Computed values

When monoclinic ordered InP0.25As0.75 [C2/m] is calculated with BEEF-vdW, the formation energy is 0.0 eV per atom.
We ran PBEsol+DMFT on tetragonal SrPdP [I41md] (-1% uniaxial strain along [100]) and found that its largest lasting moment of a d shell in the paramagnet is 0.026 μB, its largest instantaneous moment of a d shell is 0.668 μB and its mass enhancement of the quasiparticles is 1.017.
When monoclinic BaNbSbO6 [Cm] is calculated with r2SCAN+D3(BJ), the volume is 16 Å³ per atom.
When rhombohedral NiAlH6 [R-3] is calculated with DFT (r2SCAN), the bulk modulus is 31 GPa.
When Ca2PdPt3 [R-3m] is calculated with hybrid DFT (HSE06), the calculated band gap is 0.0 eV.
We ran DFT (PBEsol) on rhombohedral CsYS2 [R-3m] and found that its volume is 28 Å³ per atom.
We ran HISS on tetragonal Au3ZnAl2 [P4/mmm] and found that its density of states within about 0.2 eV of the Fermi level is 0.207 states/eV per atom.
When tetragonal K2HgTe2 [I4/mmm] is calculated with MACE-MPA-0 (machine-learned potential) (remark: doubtful: it relaxed to a cell whose proportions differ from the given one's by over 8%; without LO-TO splitting), the highest zone-center phonon frequency is 187 cm⁻¹.
When triclinic RbCdAsBr3Cl3 [P1] (on the lattice of RbCdSbBr3Cl3) is calculated with DFT (PBEsol) (remark: without LO-TO splitting), the highest zone-center phonon frequency is 226 cm⁻¹.
When monoclinic Al3BN2P2 [Pm] is calculated with DFT (r2SCAN), the mean distance from the Al site to its first shell of neighbours is 2.019 Å.
We ran PET-OMat-S (machine-learned potential) on cubic Sr2AlAsO6 [Fm-3m] (+2% uniaxial strain along [111], other dimensions held) and found that its energy relative to the unstrained cell is 4.826 meV/atom and its uniaxial stress, positive in tension is 6.806 GPa.
We ran PET-OMAD-S (machine-learned potential) on LaAgSn [F-43m] and found that its volume is 27 Å³ per atom.
When cubic Ca2VO4 [Fd-3m] is calculated with r2SCAN+D3(BJ)-ATM (remark: doubtful: the run may have ended in a false, metastable or unconverged electronic or spin state), the density of states within about 0.4 eV of the Fermi level is 0.391 states/eV per atom and the spin polarisation near the Fermi level is 100 %.
When rhombohedral VMoF6 [R-3] is calculated with LDA+U (remark: doubtful: it relaxed to a cell whose proportions differ from the given one's by over 8%), the net magnetic moment is 0.6 μB per atom.
When orthorhombic ordered AlAs0.5Sb0.5 [Pmn21] (on the lattice of Ga2AsSb) is calculated with hybrid DFT (HSE06), the calculated band gap is 1.4 eV.
We ran hybrid DFT (HSE06) on trigonal Mg2HgZn5S8 [P3m1] and found that its volume is 21 Å³ per atom.
We ran rev-vdW-DF2 on orthorhombic Te2Se [Cmcm] (remark: doubtful) and found that its energy relative to the R3m structure is 47.96 meV/atom.
We ran hybrid DFT (HSE06) on rhombohedral MgZn3S2Se2 [R3m] and found that its calculated band gap is 2.6 eV.
When AgAuAl2Se4 [I-4] is calculated with hybrid DFT (HSE06), the hole mass (harmonic mean over directions) is 0.445 m_e.
When tetragonal CsBe4P3 [P4/mmm] is calculated with GAM, the volume is 17 Å³ per atom.
When cubic AuNiIn [F-43m] (on the lattice of AuAgIn) is calculated with LDA+SOC, the density of states within about 0.2 eV of the Fermi level is 0.845 states/eV per atom and the largest spin moment on one atom is 0.000 μB.
We ran DFT (r2SCAN) on tetragonal ordered AuIn0.5Al1.5 [P-4m2] and found that its resistivity at 300 K is 7 μΩ cm.
We ran r2SCAN+rVV10 on tetragonal Ta2W2Cu [I4/mmm] and found that its density of states within about 0.2 eV of the Fermi level is 0.598 states/eV per atom.
We ran SevenNet-0 (machine-learned potential) on B19 WIr [Pmma] (-2.25% biaxial strain in the (010) plane) and found that its lowest optical phonon at the zone centre (negative if imaginary) is 69.82 cm⁻¹.